Computed values

compound & case & functional & remark & result \\
\hline
amorphous In-Ga-O with In:Ga = 2:1 & O atom (bonded to 4 In and 1 Ga; 2.94 Å from the defect) at interstitial H (charge -1; as H on metal; nearest metals Ga at 1.6 Å, In at 2.1 Å, In at 2.6 Å, In at 3.2 Å and In at 3.5 Å) & r2SCAN & such values missed their lab check; a learned potential made the glass; usually not the lowest form at this charge; the sign means little, as η is near 1 & electric quadrupole coupling constant C_Q of the O-17 nucleus 2.55 MHz; asymmetry η$_{Q}$ of the quadrupole coupling tensor 0.99 \\
amorphous In-Ga-O with In:Ga = 1:5 & O atom (of a hydroxyl; neighbours Ga at 1.95 Å (which has 4 O), Ga at 2.24 Å (5 O), In at 2.24 Å (6 O); H at 0.995 Å; 0.99 Å from the defect) at interstitial H (charge +1; as a hydroxyl; nearest metals Ga at 2.4 Å, Ga at 2.5 Å, Ga at 2.6 Å, In at 2.8 Å and Ga at 2.8 Å) & r2SCAN & such values missed their lab check; a learned potential made the glass & electric quadrupole coupling constant C_Q of the O-17 nucleus -4.02 MHz; asymmetry η$_{Q}$ of the quadrupole coupling tensor 0.54 \\
amorphous In-Ga-Zn oxide (In:Ga:Zn = 1:3:6) & O atom (bonded to 4 Zn at 1.95 to 2.09 Å), defect-free, quenched sample 5 & LAK on r²SCAN geometries & such values missed their lab check; a learned potential made the glass & electric quadrupole coupling constant C_Q of the O-17 nucleus 1.76 MHz \\
amorphous In-Zn-O with In:Zn = 5:1 & O atom (bonded to 2 In and 1 Zn; to 3 In and 1 Zn without the defect; 3.47 Å from the defect) at an O vacancy (charge 0; the missing O was bonded to 4 In; nearest metals In at 1.9 Å, In at 2.3 Å, In at 2.5 Å, In at 2.7 Å and Zn at 3.1 Å) & r2SCAN & such values missed their lab check; a learned potential made the glass; it may ionize in a larger cell & electric quadrupole coupling constant C_Q of the O-17 nucleus 3.71 MHz; asymmetry η$_{Q}$ of the quadrupole coupling tensor 0.87 \\
amorphous multicomponent oxide with In, Ga and Zn cations in a mole ratio of 5:1:3 & O atom (bonded to 4 In; 2.62 Å from the defect) at an O vacancy (charge +2; the missing O was bonded to 3 In and 1 Zn; nearest metals Zn at 2.2 Å, In at 2.4 Å, In at 2.5 Å, In at 2.6 Å and In at 3.0 Å) & r2SCAN & such values missed their lab check; a learned potential made the glass & electric quadrupole coupling constant C_Q of the O-17 nucleus 3.18 MHz; asymmetry η$_{Q}$ of the quadrupole coupling tensor 0.79 \\
amorphous Ga-Zn oxide (Ga:Zn = 2:1) & O atom (bonded to 2 Ga and 1 Zn at 1.84 to 1.96 Å) (the lower in coupling of 2 such), defect-free, quenched sample 8 & r²SCAN with semicore states & such values missed their lab check; a learned potential made the glass & electric quadrupole coupling constant C_Q of the O-17 nucleus 2.57 MHz \\
amorphous In-Ga-Zn oxide (In:Ga:Zn = 5:1:6) & O atom (bonded to 2 In and 2 Zn at 1.98 to 2.33 Å), defect-free, quenched sample 5 & LAK on r²SCAN geometries & such values missed their lab check; a learned potential made the glass & electric quadrupole coupling constant C_Q of the O-17 nucleus 1.78 MHz \\
amorphous In-Ga-Zn oxide (In:Ga:Zn = 1:4:1) & O atom (bonded to 1 In and 2 Ga; 2.88 Å from the defect) at interstitial H (charge -1; as H on metal; nearest metals Zn at 1.7 Å, Zn at 1.7 Å, Ga at 2.6 Å, Ga at 3.1 Å and In at 3.3 Å) & HSE06 on r²SCAN geometries & such values missed their lab check; a learned potential made the glass; usually not the lowest form at this charge & electric quadrupole coupling constant C_Q of the O-17 nucleus 5.29 MHz \\
amorphous In-Ga-Zn oxide (In:Ga:Zn = 3:1:1) & O atom (bonded to 2 In and 2 Zn; 2.90 Å from the defect) at an O vacancy (charge 0; the missing O was bonded to 2 In and 2 Zn; nearest metals Zn at 1.5 Å, In at 1.9 Å, In at 2.3 Å, Zn at 2.3 Å and Zn at 3.5 Å) & r2SCAN & such values missed their lab check; a learned potential made the glass; it may ionize in a larger cell & electric quadrupole coupling constant C_Q of the O-17 nucleus 1.43 MHz; asymmetry η$_{Q}$ of the quadrupole coupling tensor 0.76 \\
amorphous multicomponent oxide with In, Ga and Zn cations in a mole ratio of 10:1:1 & O atom (bonded to 2 In and 1 Ga; to 3 In and 1 Ga without the defect; 3.86 Å from the defect) at an O vacancy (charge 0; the missing O was bonded to 4 In; nearest metals In at 1.5 Å, In at 1.9 Å, In at 2.4 Å, In at 2.6 Å and In at 3.7 Å) & HSE06 on r²SCAN geometries & such values missed their lab check; a learned potential made the glass; includes a lasting rearrangement of the glass & electric quadrupole coupling constant C_Q of the O-17 nucleus 5.52 MHz \\
amorphous Ga-Zn-O with Ga:Zn = 5:1 & O atom (bonded to 3 Ga and 1 Zn; 2.73 Å from the defect) at interstitial H (charge -1; as H on metal; nearest metals Ga at 1.6 Å, Zn at 2.0 Å, Ga at 3.1 Å, Zn at 3.1 Å and Zn at 3.2 Å) & r2SCAN & such values missed their lab check; a learned potential made the glass; usually not the lowest form at this charge; includes a lasting rearrangement of the glass & electric quadrupole coupling constant C_Q of the O-17 nucleus 1.96 MHz; asymmetry η$_{Q}$ of the quadrupole coupling tensor 0.27 \\
amorphous multicomponent oxide with In, Ga and Zn cations in a mole ratio of 1:2:1 & O atom (bonded to 2 Ga and 1 Zn; 3.52 Å from the defect) at an O vacancy (charge +2; the missing O was bonded to 1 In and 3 Ga; nearest metals In at 2.0 Å, Ga at 2.3 Å, Ga at 2.3 Å, Ga at 2.6 Å and Ga at 3.4 Å) & LAK on r²SCAN geometries & such values missed their lab check; a learned potential made the glass; includes a lasting rearrangement of the glass & electric quadrupole coupling constant C_Q of the O-17 nucleus 4.97 MHz \\
amorphous multicomponent oxide with In, Ga and Zn cations in a mole ratio of 4:1:1 & O atom (bonded to 3 In and 1 Ga; 2.61 Å from the defect) at interstitial H (charge +1; as a hydroxyl; nearest metals Zn at 2.4 Å, Zn at 2.5 Å, In at 2.6 Å, Ga at 2.6 Å and Ga at 2.8 Å) & HSE06 on r²SCAN geometries & such values missed their lab check; a learned potential made the glass & electric quadrupole coupling constant C_Q of the O-17 nucleus -3.34 MHz \\
amorphous In-Ga oxide (In:Ga = 3:1) & O atom (bonded to 3 In and 1 Ga; 2.82 Å from the defect) at interstitial H (charge -1; as a hydroxyl; nearest metals Ga at 2.4 Å, In at 2.6 Å, In at 2.7 Å, In at 2.8 Å and In at 2.9 Å) & LAK on r²SCAN geometries & such values missed their lab check; a learned potential made the glass; metals trap two of the electrons, and in HSE06 such forms are almost never as stable as charge +1; includes a lasting rearrangement of the glass; the sign means little, as η is near 1 & electric quadrupole coupling constant C_Q of the O-17 nucleus -1.86 MHz \\
amorphous multicomponent oxide with In, Ga and Zn cations in a mole ratio of 2:1:1 & O atom (bonded to 3 In and 1 Zn; 2.92 Å from the defect) at an O vacancy holding one H (charge -1; as H on metal; the missing O was bonded to 1 In and 2 Ga; nearest metals Ga at 1.9 Å, Ga at 2.0 Å, In at 2.3 Å, In at 3.0 Å and Zn at 3.5 Å) & HSE06 on r²SCAN geometries & such values missed their lab check; a learned potential made the glass; it may ionize in a larger cell; metals trap two of the electrons, and in HSE06 such forms are almost never as stable as charge +1 & electric quadrupole coupling constant C_Q of the O-17 nucleus 1.33 MHz \\
a-Ga$_{2}$O$_{3}$ & O atom (bonded to 3 Ga; 3.68 Å from the defect) at interstitial H (charge -1; as H on metal; nearest metals Ga at 1.5 Å, Ga at 2.6 Å, Ga at 3.4 Å, Ga at 3.4 Å and Ga at 3.5 Å) & HSE06 on r²SCAN geometries & such values missed their lab check; a learned potential made the glass; usually not the lowest form at this charge & electric quadrupole coupling constant C_Q of the O-17 nucleus 5.44 MHz \\
amorphous Ga-Zn-O with Ga:Zn = 1:5 & O atom (bonded to 4 Zn; 2.95 Å from the defect) at an O vacancy holding two H (charge +2; as one H on metal and a hydroxyl; the missing O was bonded to 4 Zn; nearest metals Zn at 1.9 Å, Zn at 2.0 Å, Zn at 2.4 Å, Zn at 2.7 Å and Zn at 3.5 Å) & r2SCAN & such values missed their lab check; a learned potential made the glass; the sign means little, as η is near 1 & electric quadrupole coupling constant C_Q of the O-17 nucleus -1.69 MHz; asymmetry η$_{Q}$ of the quadrupole coupling tensor 0.97 \\
amorphous In-Ga oxide (In:Ga = 1:2) & O atom (bonded to 1 In and 2 Ga; 2.88 Å from the defect) at interstitial H (charge +1; as a hydroxyl; nearest metals Ga at 2.3 Å, Ga at 2.7 Å, In at 2.7 Å, Ga at 2.8 Å and Ga at 2.9 Å) & HSE06 on r²SCAN geometries & such values missed their lab check; a learned potential made the glass; includes a lasting rearrangement of the glass & electric quadrupole coupling constant C_Q of the O-17 nucleus 6.18 MHz \\
amorphous In-Ga-Zn oxide (In:Ga:Zn = 3:2:1) & O atom (bonded to 2 In, 1 Ga and 1 Zn; 2.64 Å from the defect) at an O vacancy (charge +2; the missing O was bonded to 1 In and 2 Ga; nearest metals In at 2.3 Å, Ga at 2.3 Å, Ga at 2.4 Å, In at 2.9 Å and In at 3.4 Å) & HSE06 on r²SCAN geometries & such values missed their lab check; a learned potential made the glass; includes a lasting rearrangement of the glass & electric quadrupole coupling constant C_Q of the O-17 nucleus -3.32 MHz \\
amorphous In-Zn oxide (In:Zn = 2:1) & O atom (bonded to 2 In and 2 Zn; 2.63 Å from the defect) at interstitial H (charge -1; as H on metal; nearest metals In at 2.0 Å, In at 2.1 Å, In at 2.8 Å, In at 3.0 Å and Zn at 3.0 Å) & r2SCAN & such values missed their lab check; a learned potential made the glass; usually not the lowest form at this charge; includes a lasting rearrangement of the glass & electric quadrupole coupling constant C_Q of the O-17 nucleus 2.79 MHz; asymmetry η$_{Q}$ of the quadrupole coupling tensor 0.85 \\
amorphous In-Ga oxide (In:Ga = 1:1) & O atom (bonded to 1 In and 2 Ga at 1.87 to 2.17 Å), defect-free, quenched sample 7 & LAK on r²SCAN geometries & such values missed their lab check; a learned potential made the glass & electric quadrupole coupling constant C_Q of the O-17 nucleus -3.82 MHz \\
amorphous Ga-Zn oxide (Ga:Zn = 1:1) & O atom (bonded to 2 Ga and 1 Zn; 3.23 Å from the defect) at an O vacancy holding one H (charge +1; as H on metal; the missing O was bonded to 3 Ga; nearest metals Ga at 1.9 Å, Ga at 2.4 Å, Ga at 2.8 Å, Zn at 2.9 Å and Zn at 3.4 Å) & LAK on r²SCAN geometries & such values missed their lab check; a learned potential made the glass & electric quadrupole coupling constant C_Q of the O-17 nucleus -3.01 MHz \\
amorphous multicomponent oxide with In, Ga and Zn cations in a mole ratio of 2:1:3 & O atom (bonded to 4 In; 3.85 Å from the defect) at an O vacancy holding one H (charge +1; as H on metal; the missing O was bonded to 3 In and 1 Zn; nearest metals In at 2.0 Å, Zn at 2.3 Å, In at 2.4 Å, In at 2.5 Å and Zn at 2.8 Å) & HSE06 on r²SCAN geometries & such values missed their lab check; a learned potential made the glass & electric quadrupole coupling constant C_Q of the O-17 nucleus -2.62 MHz \\
amorphous multicomponent oxide with In, Ga and Zn cations in a mole ratio of 2:1:2 & O atom (bonded to 2 In and 1 Zn; 3.95 Å from the defect) at interstitial H (charge -1; as a hydroxyl; nearest metals In at 2.6 Å, In at 2.7 Å, Ga at 2.7 Å, In at 2.8 Å and In at 3.0 Å) & r2SCAN & such values missed their lab check; a learned potential made the glass; it may ionize in a larger cell; metals trap two of the electrons, and in HSE06 such forms are almost never as stable as charge +1; includes a lasting rearrangement of the glass & electric quadrupole coupling constant C_Q of the O-17 nucleus 4.80 MHz; asymmetry η$_{Q}$ of the quadrupole coupling tensor 0.68 \\
amorphous In-Zn-O with In:Zn = 1:2 & O atom (bonded to 2 In and 2 Zn; 2.87 Å from the defect) (the higher in coupling of 2 such) at an O vacancy holding one H (charge -1; as H on metal; the missing O was bonded to 2 In and 2 Zn; nearest metals Zn at 1.9 Å, In at 2.1 Å, Zn at 2.4 Å, In at 2.5 Å and Zn at 2.9 Å) & r2SCAN & such values missed their lab check; a learned potential made the glass; it may ionize in a larger cell; metals trap two of the electrons, and in HSE06 such forms are almost never as stable as charge +1; includes a lasting rearrangement of the glass & electric quadrupole coupling constant C_Q of the O-17 nucleus 3.13 MHz; asymmetry η$_{Q}$ of the quadrupole coupling tensor 0.67 \\
amorphous Ga-Zn-O with Ga:Zn = 1:2 & O atom (bonded to 1 Ga and 2 Zn; 2.69 Å from the defect) at an O vacancy holding one H (charge -1; as H on metal; the missing O was bonded to 1 Ga and 3 Zn; nearest metals Ga at 1.7 Å, Zn at 1.9 Å, Zn at 2.1 Å, Zn at 2.3 Å and Ga at 3.5 Å) & HSE06 on r²SCAN geometries & such values missed their lab check; a learned potential made the glass; metals trap two of the electrons, and in HSE06 such forms are almost never as stable as charge +1; the sign means little, as η is near 1 & electric quadrupole coupling constant C_Q of the O-17 nucleus 4.59 MHz \\
amorphous multicomponent oxide with In, Ga and Zn cations in a mole ratio of 2:3:1 & O atom (bonded to 1 Ga and 3 Zn; 3.22 Å from the defect) at interstitial H (charge -1; as a hydroxyl; nearest metals Zn at 2.4 Å, Zn at 2.5 Å, In at 2.6 Å, Ga at 2.9 Å and Ga at 3.3 Å) & HSE06 on r²SCAN geometries & such values missed their lab check; a learned potential made the glass; metals trap two of the electrons, and in HSE06 such forms are almost never as stable as charge +1; includes a lasting rearrangement of the glass & electric quadrupole coupling constant C_Q of the O-17 nucleus 3.10 MHz \\
amorphous In-Zn-O with In:Zn = 1:3 & O atom (bonded to 2 In and 2 Zn; 3.85 Å from the defect) at interstitial H (charge +1; as a hydroxyl; nearest metals Zn at 2.2 Å, Zn at 2.5 Å, In at 2.7 Å, In at 2.8 Å and Zn at 2.8 Å) & LAK on r²SCAN geometries & such values missed their lab check; a learned potential made the glass & electric quadrupole coupling constant C_Q of the O-17 nucleus -2.01 MHz \\
amorphous In2O3 & O atom (bonded to 4 In at 2.08 to 2.24 Å), defect-free, quenched sample 7 & LAK on r²SCAN geometries & such values missed their lab check; a learned potential made the glass & electric quadrupole coupling constant C_Q of the O-17 nucleus 2.44 MHz \\
amorphous In-Zn-O with In:Zn = 1:1 & O atom (bonded to 3 In and 1 Zn; 3.16 Å from the defect) at an O vacancy holding one H (charge +1; as H on metal; the missing O was bonded to 3 In; nearest metals In at 1.9 Å, In at 2.3 Å, In at 2.6 Å, Zn at 3.3 Å and Zn at 3.3 Å) & LAK on r²SCAN geometries & such values missed their lab check; a learned potential made the glass; includes a lasting rearrangement of the glass & electric quadrupole coupling constant C_Q of the O-17 nucleus 2.58 MHz \\
amorphous In-Zn oxide (In:Zn = 1:5) & O atom (bonded to 4 Zn; 2.88 Å from the defect) at two interstitial H from a split H2 (charge 0; as one H on metal and a hydroxyl; the metals nearest to either H are Zn at 1.6 Å, Zn at 2.4 Å, Zn at 2.5 Å, In at 2.6 Å and In at 2.7 Å) & LAK on r²SCAN geometries & such values missed their lab check; a learned potential made the glass; includes a lasting rearrangement of the glass & electric quadrupole coupling constant C_Q of the O-17 nucleus -1.50 MHz \\